DFT results

Q: What does r²SCAN ΔSCF on r²SCAN+rVV10 geometries give for a surface Zn atom (bonded to 2 O and 2 F, and to F of the adsorbate; 2.7 Å below the adsorbate-free surface's top heavy atom) beside reacted ClF3 (split into ClF2 (on O and Zn) and F (on Zn)) on fluorinated wurtzite ZnO(10-10), with 11.9 F per nm² (coverage 0.75 per nm²) (remark: its lab check passed, but had no case like this; the surface is metastable, as it has a lower form; other products may be lower)?
A: The core-level Zn 2p3/2 binding-energy shift (relative to the substrate's own line) is 0.97 eV, the initial-state part of the Zn 2p3/2 shift (relative to the substrate's own line) is 0.37 eV and the final-state (screening) part of the Zn 2p3/2 shift (relative to the substrate's own line) is 0.60 eV.